Simulation summary

When the reaction N-H* + N-SiCl3* → (N)2SiCl2* + HCl (later ligand exchange; following N-H* + SiCl4 → N-SiCl3* + HCl; the grafted Si is bonded to one NH of the surface) on β-Si$_{3}$N$_{4}$(0001) surface with 6.0 NH$_{2}$/nm² and 6.0 NH/nm² (surface supercell of 1.50 nm²) is calculated with r2SCAN+rVV10, the zero-point correction to the activation barrier is -0.09 eV and the zero-point correction to the reaction energy (to the separated products) is -0.15 eV.
When the etch step (*O)2Si(CH3)2 + HF(g) + NH3(g) → (*O)2SiF(CH3) + CH4(g) + NH3(g) (HF replacing CH3, with NH3 as the proton's relay) on amorphous SiO2 with 4.1 Si-CH3 per nm² (at the Si that starts bonded to O at 1.64, O at 1.65, C at 1.84 and C at 1.85 Å, whose 1.84 Å bond breaks, 1.45 nm² cell) is calculated with r2SCAN+rVV10 (remark: one patch of a glass that a learned potential made; one site of one small amorphous model), the zero-point correction to the activation barrier (from the adsorbed state) is -0.03 eV, the zero-point correction to the transition-state energy (relative to the separated reactants) is 0.13 eV and the zero-point correction to the co-adsorption energy of both molecules before reaction is 0.16 eV.
When the reaction H* + H* → H2(g) (recombinative desorption) at two top atoms that surface each other across a trough (Ge-H and Ge-H) on H-covered Ge(110) (surface supercell of 1.36 nm²) is calculated with r2SCAN+rVV10, the zero-point correction to the activation barrier is -0.08 eV and the zero-point correction to the reaction energy (to the separated products) is -0.14 eV.
We ran r2SCAN+rVV10 on the reaction GeH4(g) → GeH3* + H* (dissociative adsorption) at neighbouring atoms of two dimers in one row (bare Si and bare Si) on otherwise hydrogen-terminated Si(001) 2x1 surface (surface supercell of 2.36 nm²) (remark: the saddle may be that of another motion) and found that its zero-point correction to the activation barrier (from the adsorbed state) is -0.01 eV and its zero-point correction to the transition-state energy (relative to the separated reactants) is -0.02 eV.
We ran r2SCAN+rVV10 on the reaction MoCl5 → MoCl4* + Cl* (dissociative adsorption) on uncovered Ru(0001) surface (surface supercell of 1.01 nm²) and found that its zero-point correction to the activation barrier (from the adsorbed state) is -0.02 eV, its zero-point correction to the transition-state energy (relative to the separated reactants) is 0.01 eV and its zero-point correction to the adsorption energy before reaction is 0.03 eV.
When the reaction NH3(g) → NH2* + H* (dissociative adsorption; NH2 goes to the Ga atom and H to the N atom) at two bonded surface atoms (bare Ga and bare N) on clean GaN(11-20) (1.14 nm² cell) is calculated with r2SCAN+rVV10, the zero-point correction to the activation barrier (from the adsorbed state) is -0.16 eV, the zero-point correction to the transition-state energy (relative to the separated reactants) is -0.03 eV, the zero-point correction to the adsorption energy before reaction is 0.14 eV and the zero-point correction to the reaction energy (from the separated reactants to the product) is 0.07 eV.
When the etch step *ReO3 + *Cl → ReO3Cl(g) (the Re is an adatom, and takes Cl from the terrace) on Re(0001) with 3.8 Cl per nm² on its terrace (1.05 nm² cell) is calculated with r2SCAN+rVV10 (remark: other bonds change too), the zero-point correction to the activation barrier is -0.04 eV and the zero-point correction to the reaction energy (to the separated products) is -0.01 eV.
When the reaction SiH2Cl2(g) → SiH2Cl* + Cl* (dissociative adsorption) at the two atoms of one dimer (bare Si and bare Si) on hydrogen-covered Si$_{0.5}$Ge$_{0.5}$ (001) surface with 2×1 periodicity, apart from the reaction site, with in-plane lattice constrained to silicon (ε = −2.0%) (surface supercell of 2.36 nm²) is calculated with r2SCAN+rVV10 (remark: one random arrangement of the alloy), the zero-point correction to the activation barrier (from the adsorbed state) is -0.01 eV, the zero-point correction to the transition-state energy (relative to the separated reactants) is 0.00 eV, the zero-point correction to the adsorption energy before reaction is 0.01 eV and the zero-point correction to the reaction energy (from the separated reactants to the product) is 0.02 eV.
We ran r2SCAN+rVV10 on the ligand transfer F* + SiHCl(CH3)2 → Cl* + SiHF(CH3)2, which hands Cl to a top Hf atom (originally bonded to 5 F and 1 O) on amorphous HfO2 with 6.7 F per nm² (1.19 nm² cell) (remark: one patch of a glass that a learned potential made; the surface is metastable, as it has a lower form) and found that its zero-point correction to the activation barrier (from the adsorbed state) is 0.00 eV, its zero-point correction to the transition-state energy (relative to the separated reactants) is 0.03 eV, its zero-point correction to the adsorption energy before reaction is 0.03 eV and its zero-point correction to the reaction energy (from the separated reactants to the separated products) is 0.00 eV.
When the reaction BH2* → BH* + H* (decomposition of an adsorbed fragment; the group's H moves to a surface Si atom that is three or more bonds from its site, and its B atom bonds to a surface Si atom that is two bonds from its site) at the two atoms of one dimer (Si-BH2 and Si-H) on otherwise clean Si(001)-2×1, with one C atom just under the site (2.36 nm² cell) is calculated with r2SCAN+rVV10 (remark: the surface rearranged as it relaxed), the zero-point correction to the activation barrier is -0.08 eV and the zero-point correction to the reaction energy is -0.02 eV.
We ran r2SCAN+rVV10 on the etch step *Au + *F → AuF(g) (the Au is an adatom, and takes F from the terrace) on Au(111) + 0.9 F nm⁻² (terrace) (cell area 1.16 nm²) and found that its zero-point correction to the activation barrier is -0.01 eV and its zero-point correction to the reaction energy (to the separated products) is -0.02 eV.
When the reaction H2(g) + CH3* → H* + CH4(g) (exchange with a surface group; the molecule's H atom bonds to the surface group's C atom, and the rest of the molecule stays on the surface) at a surface In atom on (0001) surface of InN, hydrogen-terminated away from the reaction site (θ_H = 0.75 ML, neighbouring In site occupied by H, cell area 1.30 nm²) is calculated with r2SCAN+rVV10, the zero-point correction to the activation barrier (from the adsorbed state) is 0.01 eV, the zero-point correction to the transition-state energy (relative to the separated reactants) is 0.08 eV, the zero-point correction to the adsorption energy before reaction is 0.07 eV and the zero-point correction to the reaction energy (from the separated reactants to the separated products) is 0.14 eV.
We ran r2SCAN+rVV10 on the etch step *IrO + *O → IrO2(g) (the Ir is an adatom, and takes O from the terrace) on Ir(111) + 1.0 O nm⁻² (terrace) (cell area 1.02 nm²) and found that its zero-point correction to the activation barrier is -0.02 eV.
We ran r2SCAN+rVV10 on the reaction Te (adatom) + Si (top layer) → Te (top layer) + Si (adatom) (an adatom's exchange into the top layer) on clean Si(001)-(2×1) under −1.5% biaxial strain (surface supercell of 2.29 nm²) and found that its zero-point correction to the activation barrier is -0.04 eV and its zero-point correction to the reaction energy is -0.03 eV.
When the ligand transfer F* + SiCl3(CH3) → Cl* + SiFCl2(CH3), which hands Cl to a top Al atom (originally bonded to 2 O and 2 F) on amorphous Al$_{2}$O$_{3}$ with 7.2 F/nm² (cell area 1.11 nm²) is calculated with r2SCAN+rVV10 (remark: one patch of a glass that a learned potential made; the surface is metastable, as it has a lower form), the zero-point correction to the activation barrier (from the adsorbed state) is 0.00 eV, the zero-point correction to the transition-state energy (relative to the separated reactants) is 0.02 eV, the zero-point correction to the adsorption energy before reaction is 0.02 eV and the zero-point correction to the reaction energy (from the separated reactants to the separated products) is 0.00 eV.
When the etch step *NbF + *F → NbF2(g) (the Nb is an adatom, and takes F from the terrace) on Nb(110) with 0.8 F per nm² on its terrace (1.23 nm² cell) is calculated with r2SCAN+rVV10, the zero-point correction to the activation barrier is -0.01 eV.
We ran r2SCAN+rVV10 on the reaction SiH2Cl2(g) → SiH2Cl* + Cl* (dissociative adsorption; SiH2Cl goes to the As atom and Cl to the Si atom) at the two atoms of one dimer (bare Si and bare As) on otherwise hydrogen-terminated Si(001) 2x1 surface (surface supercell of 2.36 nm²) and found that its zero-point correction to the activation barrier (from the adsorbed state) is -0.01 eV, its zero-point correction to the transition-state energy (relative to the separated reactants) is 0.01 eV, its zero-point correction to the adsorption energy before reaction is 0.02 eV and its zero-point correction to the reaction energy (from the separated reactants to the product) is 0.01 eV.
When the reaction HfCl4 → HfCl3* + Cl* (dissociative adsorption) on bare Pt(111) (1.07 nm² cell) is calculated with r2SCAN+rVV10 (remark: its electronic state is in doubt), the zero-point correction to the activation barrier (from the adsorbed state) is -0.01 eV, the zero-point correction to the transition-state energy (relative to the separated reactants) is 0.00 eV, the zero-point correction to the adsorption energy before reaction is 0.01 eV and the zero-point correction to the reaction energy (from the separated reactants to the product) is 0.00 eV.